DFT results

Task: estimate the DFT-PBE result for L10 NiCu.
Answer: average v_F 2.725 10⁵ m/s

Task: estimate the SCAN result for alpha′-Ag3In in Pm-3m (at 15 GPa).
Answer: average v_F 13.91 10⁵ m/s

Experiment gives HoN (Fm-3m) an ordered moment of 8.9 μB (rock salt, for Ho).
Task: estimate the DFT-PBEsol result for HoN in Fm-3m.
Answer: average v_F 0.583 10⁵ m/s and highest spin moment of any atom 3.844 Bohr magnetons

Task: estimate the DFT-PBEsol result for hcp aluminum (remark: doubtful).
Answer: average v_F 14.81 10⁵ m/s

Q: What does optB88-vdW give for TiPd in R-3m?
A: The average v_F is 3.116 10⁵ m/s and the energy relative to the CsCl-type phase is 106.1 meV atom⁻¹.

Task: estimate the LAK result for rock-salt HfN in Fm-3m (remark: doubtful).
Answer: average v_F 11.04 10⁵ m/s

Q: What does TPSS give for Cu3Au-type Ni3Mn (remark: doubtful)?
A: The average v_F is 2.622 10⁵ m/s.

Task: estimate the RPBE result for cadmium tin sulfide (CdSnS2) in #99 (at p = 2 GPa).
Answer: average v_F 4.118 10⁵ m/s

Task: estimate the DFT-PBEsol result for L12 LaPb3 in Pm-3m (+1% biaxial strain in the (001) plane) (remark: doubtful).
Answer: average v_F 5.205 10⁵ m/s

Task: estimate the DFT (r2SCAN) result for intermetallic LiGa3 in #221 (remark: doubtful).
Answer: average v_F 13.81 10⁵ m/s

Task: estimate the revPBE result for Mg2CdPb in F-43m (remark: doubtful).
Answer: average v_F 8.555 10⁵ m/s

Q: What does WC give for Cu3Au-type Ni3Pt (remark: doubtful)?
A: The average v_F is 2.380 10⁵ m/s.

Q: What does DFT-PBEsol give for L12 Cu3Ag in #221 (+2% equibiaxial strain in (001))?
A: The average v_F is 8.559 10⁵ m/s, the ΔE vs. the undeformed cell is 3.831 meV atom⁻¹ and the mean in-plane stress (negative in compression) is 2.377 GPa.

Q: What does DFT-PBE give for intermetallic AlIn in #187 (remark: doubtful)?
A: The average v_F is 15.21 10⁵ m/s.

Task: estimate the DFT-PBEsol result for intermetallic Ca3Pb in #221 (+1.6% axial strain in the [001] direction).
Answer: average v_F 2.479 10⁵ m/s, ΔE vs. the undeformed cell 1.092 meV atom⁻¹ and σ (uniaxial, tension positive) 0.734 GPa

Q: What does SCAN give for molybdenum mononitride in #139?
A: The average v_F is 4.967 10⁵ m/s.